First-principles data

| Formula | Space group | Functional | Result |
|---|---|---|---|
| ClHSZr | R3m, rhombohedral | r2SCAN+rVV10 shifted to the HSE06 gap | refractive index at 589 nm (across c) 2.84; refractive index at 589 nm (along c) 2.45 |
| Cl2NpSe2 | C2/m, monoclinic | r2SCAN+rVV10 shifted to the HSE06 gap | refractive index at 589 nm (at 51° from c) 1.81; refractive index at 589 nm (at 12° from b) 2.46; refractive index at 589 nm (at 27° from a) 2.75 |
| C9H6N2O | P-1, triclinic | r2SCAN+rVV10 shifted to the HSE06 gap | refractive index at 589 nm (at 29° from a) 1.60; refractive index at 589 nm (at 43° from c) 1.80; refractive index at 589 nm (at 35° from b) 1.99 |
| Br6HfSr | C2/m, monoclinic | r2SCAN+rVV10 shifted to the HSE06 gap | refractive index at 589 nm (along b) 1.96; refractive index at 589 nm (at 36° from c) 1.97; refractive index at 589 nm (at 19° from a) 1.99 |
| FInNa2O2 | Pmmn, orthorhombic | r2SCAN shifted to the HSE06 gap | refractive index at 589 nm (along a) 1.79; refractive index at 589 nm (along b) 1.74; refractive index at 589 nm (along c) 1.73 |
| Mn3(AsO4)2 | P21/c | r2SCAN+U shifted to the HSE06 gap | refractive index at 589 nm (along b) 1.81; refractive index at 589 nm (at 44° from c) 1.82; refractive index at 589 nm (at 36° from a) 1.84 |
| F5Fr2KOZr | I4mm, tetragonal | r2SCAN shifted to the HSE06 gap | refractive index at 589 nm (across c) 1.58; refractive index at 589 nm (along c) 1.66 |
| huntite-type Al3B4DyO12 | - | r2SCAN shifted to the HSE06 gap | refractive index at 589 nm (across c) 1.75; refractive index at 589 nm (along c) 1.69 |